Computed values

Within DFT (r2SCAN), ScZrPtZn [Pmmm, orthorhombic] is found to have a DOS at E$_F$ of 0.55 per eV per atom. KEuCu2Te4 [P4mm] was studied in r2SCAN+rVV10, where its DOS at E$_F$ equals 0.48 per eV per atom. Within DFT (r2SCAN), Y$_2$MgPt$_4$Zn$_3$ [P$\bar{4}$m2, tetragonal] is found to have a DOS at E$_F$ of 0.43 per eV per atom. Within DFT (r2SCAN), LiZn13 [Fm-3c] is found to have a DOS at E$_F$ of 0.10 per eV per atom.